Computed values

Within DFT (LDA), CdZn3Te4 (space group P-43m) is found to have a mean electron effective mass of 0.07 m_e.
MgCdHgTe3 (space group P3m1) was studied in DFT-PBEsol (remark: doubtful: the gap is so narrow that the bands may be inverted), where its mean electron effective mass equals 0.03 m_e.
H2ZrTeO6 (space group R-3) (16 GPa) was studied in DFT-PBE, where its mean electron effective mass equals 1.05 m_e.
Ge8SSe4Te3 (space group Pm) (+4.5% strain applied along the [010] axis) was studied in DFT (r2SCAN), where its mean electron effective mass equals 0.34 m_e.
HfZrTi2O8 (space group P422) (-3% strain applied along the [110] axis) was studied in DFT-PBEsol, where its mean electron effective mass equals 3.14 m_e.
Al3PAs2 (space group Imm2) (+2% axial strain along [010] at fixed cross-section) was studied in DFT-PBEsol, where its mean electron effective mass equals 0.32 m_e.
Within DFT (r2SCAN), HfSn3O8 (space group Cmmm) (1.5 GPa) is found to have a mean electron effective mass of 0.23 m_e.
InGaSTe (space group Pm) was studied in DFT (r2SCAN) (remark: doubtful: the k-points may have missed a band edge, or a crossing of bands), where its mean electron effective mass equals 0.38 m_e.
Within DFT (LDA), Föppl-structure LiO ((0001) biaxial strain, ε = +0.75%) is found to have a mean electron effective mass of 0.93 m_e.
Within DFT (LDA), InAlO3 (space group R3c) (-0.5% biaxial strain in the (10-10) plane) is found to have a mean electron effective mass of 0.28 m_e.
spinel Si3N4 ((001) biaxial strain, ε = -0.75%) was studied in DFT-PBEsol, where its mean electron effective mass equals 0.38 m_e. In experiments on Si3N4 (amorphous), the electron mass is 0.5 m_e (film, approximate value).
GaAlO3 (space group R3c) ((0001) biaxial strain, ε = -1%) was studied in PBE+D3, where its mean electron effective mass equals 0.33 m_e.